DFT results

* LaSc2In3(101) surface (space group P4/mmm, tetragonal), film 10.3 angstroms in thickness: r²SCAN+SOC density of electronic states g(E) within roughly 0.2 eV on either side of the Fermi level 0.745 states/eV per atom
* Fe3Sn(10-10) surface (space group P63/mmc, hexagonal), film 4.6 angstroms in thickness: r2SCAN density of electronic states g(E) within roughly 0.2 eV on either side of the Fermi level 0.597 states/eV per atom, spin polarization P close to the Fermi level -42.97 %, highest spin moment of any atom 2.748 Bohr magnetons
* Sc4AgZn(110) surface (space group P4/mmm, tetragonal), film 4.6 angstroms in thickness: r²SCAN+rVV10 density of electronic states g(E) within roughly 0.2 eV on either side of the Fermi level 1.050 states/eV per atom
* CaMgBi, (100)-oriented film, ca. 9 Å thick, in the ordered crystal's own setting: PBEsol density of electronic states g(E) within roughly 0.2 eV on either side of the Fermi level 0.366 states/eV per atom
* Ir3PtAl4 (space group P4/mmm, tetragonal): r²SCAN+SOC density of electronic states g(E) within roughly 0.2 eV on either side of the Fermi level 0.176 states/eV per atom
* La2Co2Ge2N (space group C2/m), (010) surface, 5.9 Å film: r2SCAN density of electronic states g(E) within roughly 0.2 eV on either side of the Fermi level 0.849 states/eV per atom
* BaMg3 (space group Fm-3m, cubic): r2SCAN density of electronic states g(E) within roughly 0.2 eV on either side of the Fermi level 0.779 states/eV per atom
* CaY2Te3, (010)-oriented film, thickness ≈ 9 Å, Pb substituted for the outermost Ca: rMS-RPBEl density of electronic states g(E) within roughly 0.2 eV on either side of the Fermi level 0.666 states/eV per atom
* PdSnSe3 (space group P21/m, monoclinic): LDA density of electronic states g(E) within roughly 0.2 eV on either side of the Fermi level 0.397 states/eV per atom
* Co2AuCuSn4 (space group P-3m1, trigonal): PBEsol density of electronic states g(E) within roughly 0.2 eV on either side of the Fermi level 0.604 states/eV per atom, shear modulus (VRH average) 47.98 GPa, VRH Young's modulus 126.7 GPa, single-crystal elastic constant C11 165.5 GPa, single-crystal elastic constant C12 98.43 GPa, single-crystal elastic constant C13 81.58 GPa
* Y3CoTe (space group P21/m, monoclinic): vdW-DF2 density of electronic states g(E) within roughly 0.2 eV on either side of the Fermi level 0.800 states/eV per atom
* RhPd4Ni4 (space group I4/mmm), (100) surface, 7.9 Å film: r2SCAN density of electronic states g(E) within roughly 0.2 eV on either side of the Fermi level 0.742 states/eV per atom, spin polarization P close to the Fermi level -62.52 %, highest spin moment of any atom 1.092 Bohr magnetons
* La2Zn3Al6(10-10) surface (space group P-62m, hexagonal), film 20.1 angstroms in thickness: HSE06 density of electronic states g(E) within roughly 0.2 eV on either side of the Fermi level 0.343 states/eV per atom
* Sc3GeN (space group P4/mbm, tetragonal): r²SCAN+SOC density of electronic states g(E) within roughly 0.2 eV on either side of the Fermi level 0.814 states/eV per atom
* Pd2AuGa2 (space group P4/mbm), (100) surface, 7.1 Å film: HSE06 (remark: doubtful) density of electronic states g(E) within roughly 0.2 eV on either side of the Fermi level 0.385 states/eV per atom
* Zr8NO2, (10-10)-oriented film, around 12 Å in thickness, indices relative to the ordered structure's axes, outermost O exchanged for Se: TM density of electronic states g(E) within roughly 0.2 eV on either side of the Fermi level 0.944 states/eV per atom
* MgSc2Ir, (110) film, about 9 Å thick (on the ordered crystal's own axes), with Rh for the outermost Ir: mBEEF density of electronic states g(E) within roughly 0.2 eV on either side of the Fermi level 0.839 states/eV per atom
* Sr3Pd2Ge4 (space group C2/m, monoclinic): HISS density of electronic states g(E) within roughly 0.2 eV on either side of the Fermi level 0.327 states/eV per atom
* C49-TiSi2(110) surface, film 17.0 angstroms in thickness: r2SCAN density of electronic states g(E) within roughly 0.2 eV on either side of the Fermi level 0.316 states/eV per atom
* ScZrPSe (space group R3m), (11-20) surface, 5.5 Å film: HSE06 density of electronic states g(E) within roughly 0.2 eV on either side of the Fermi level 0.479 states/eV per atom
* MnFe2Ni(11-20) surface (space group P3m1, trigonal), film 4.9 angstroms in thickness: HSE06 density of electronic states g(E) within roughly 0.2 eV on either side of the Fermi level 0.224 states/eV per atom, spin polarization P close to the Fermi level 20.35 %, highest spin moment of any atom 4.370 Bohr magnetons
* FeCo3Ni2(11-20) surface (space group P3m1, trigonal), film 3.7 angstroms in thickness: r2SCAN density of electronic states g(E) within roughly 0.2 eV on either side of the Fermi level 0.781 states/eV per atom, spin polarization P close to the Fermi level -65.48 %, highest spin moment of any atom 3.215 Bohr magnetons
* HfZrCN (space group P3m1), (11-20) surface, 6.4 Å film: PBEsol density of electronic states g(E) within roughly 0.2 eV on either side of the Fermi level 0.440 states/eV per atom
* NbW2S4Te2 (space group Cm, monoclinic): rev-vdW-DF2 density of electronic states g(E) within roughly 0.2 eV on either side of the Fermi level 0.386 states/eV per atom